L12 Pt$_3$Ag (space group Pm$\bar{3}$m), Nb substituting for Pt, sublattice concentration 1/24 / MS-B86bl (remark: doubtful: it includes the strain energy of another functional's geometry) / energy of substitution: -2.15 eV
MoO$_2$, (110) thin film, approx. thickness 10 Å, Se instead of the outermost O / optB88-vdW / near-Fermi-level density of states (DOS, window half-width ≈ 0.2 eV): 0.561 states/eV per atom
WPd$_3$Au (space group Cm) / EAM (force field) / polycrystalline shear modulus in the Voigt-Reuss-Hill approximation: 34.54 GPa / aggregate Young's modulus Y (VRH): 96.60 GPa / highest zone-center phonon frequency of the computed cell: 170.6 cm-1 / WPd$_4$–WAu$_4$ mixing energy (I4/m endmembers as reference): -18.30 meV/atom / Voigt-Reuss-Hill Poisson ratio ν$_{VRH}$: 0.398 / v$_L$ (polycrystal): 3.749 km/s
SrMg$_2$P$_2$ (space group P$\bar{3}$m1), (11$\bar{2}$0) slab, 8.6 Å thin film / SevenNet-l3i5 (machine-learned potential) / E$_{surf}$: 0.76 J m-2
LaYAl$_2$O$_6$ (space group Imm2) / DFT (r2SCAN) (remark: doubtful) / directional harmonic mean hole mass ⟨1/m$_h$*⟩⁻¹: 1.065 m_e
PtSbAs (space group P2$_1$/c), (010) slab, 9.4 Å thin film / hybrid DFT (HSE06) / work function: 4.98 eV
CrNi5 (space group P-62m), Pd substituting for Ni (next to 3 Cr and 9 Ni), 1 in 30 / r2SCAN+rVV10 (remark: doubtful: it includes the strain energy of another functional's geometry) / energy of substitution: 0.21 eV
TiW (space group Cmme), (110) slab, 7.7 Å thin film / DFT (r2SCAN) / average nearest-neighbour interatomic distance: 2.594 Å / film thickness t from the outermost nuclear positions: 6.290 Å / shortest nearest-neighbor distance: 2.523 Å
Nb5B2As (space group Fmmm), neutral N interstitial, 32-atom cell / BEEF-vdW / near-Fermi-level density of states (DOS, window half-width ≈ 0.4 eV): 0.347 states/eV per atom
Nb$_3$Se$_2$ (space group I4/mmm), two-dimensional crystal, 2-layer / optB88-vdW / cleavage energy E$_{cl}$: 0.46 J m-2
CaMgAuIn (space group Cmc2$_1$), (010) slab, 10.4 Å thin film / DFT (r2SCAN) / E$_{surf}$: 0.76 J m-2
HfPt$_2$S$_6$ (space group R$\bar{3}$), two-dimensional crystal, 1 layer thick / r2SCAN+D3(BJ)-ATM / conduction-band effective mass: 0.94 m_e
Pb$_5$S$_3$Se$_2$ (space group I4/mmm), (110) slab, 9.0 Å thin film / hybrid DFT (HSE06) / E$_{vac}$ − E$_{CBM}$: 3.33 eV
HgZnS2 (space group Pmc21) / vdW-DF-C09 / isotropic aggregate V$_S$: 1.706 km/s / elastic-constant Debye temperature T$_D$: 202.9 K
CoAg$_2$Al$_2$ (space group I4mm) / DFT (PBEsol) / incompressibility: 126 GPa
Cu$_2$SiSeTe$_2$ (space group Cmc2$_1$), (010) slab, 10.5 Å thin film / hybrid DFT (HSE06) / E$_{vac}$ − E$_{CBM}$: 4.74 eV
Pt$_3$Sn (space group P6$_3$/mmc), (10$\bar{1}$0) slab, 9.8 Å thin film / r2SCAN+SOC / near-Fermi-level density of states (DOS, window half-width ≈ 0.2 eV): 0.713 states/eV per atom
HfRhSi (space group Pnma), (010) surface, 7.8 Å film / DFT (r2SCAN) / near-Fermi-level density of states (DOS, window half-width ≈ 0.2 eV): 0.769 states/eV per atom
NbSi$_7$C$_8$ (space group P$\bar{4}$m2), neutral vacancy on the Si sublattice (site 3 of 3), 64 atoms/cell / optB88-vdW / near-Fermi-level density of states (DOS, window half-width ≈ 0.4 eV): 0.124 states/eV per atom
CuSO$_4$ (space group P$\bar{4}$2c), (101) slab, 7.9 Å thin film / DFT (PBEsol) (remark: doubtful: the run may have ended in a false, metastable or unconverged electronic or spin state) / near-Fermi-level density of states (DOS, window half-width ≈ 0.2 eV): 0.423 states/eV per atom / spin polarization near the Fermi level: -3.24 %
Fe$_3$Si$_4$ (space group C2/m), (010) slab, 9.0 Å thin film / DFT (PBEsol) (remark: doubtful) / maximum local spin moment: 1.712 μB
Fe$_6$ZrGe$_4$ (space group R$\bar{3}$m) / r2SCAN+rVV10 (remark: not the ground state) / magnetization M: 1.47 Bohr magnetons per atom
Zr$_2$Ti$_2$VN$_5$ (space group R$\bar{3}$m), neutral vacancy on the Ti sublattice, 40 atoms/cell / DFT (r2SCAN) / near-Fermi-level density of states (DOS, window half-width ≈ 0.4 eV): 0.391 states/eV per atom
Au$_3$In$_4$Sb$_2$ (space group P3m1), neutral vacancy on the Sb sublattice (10-fold site), 36 atoms/cell / DFT (r2SCAN) / average displacement of first-nearest-neighbor atoms away from the defect site: -0.121 Å / maximum host-atom displacement: 0.320 Å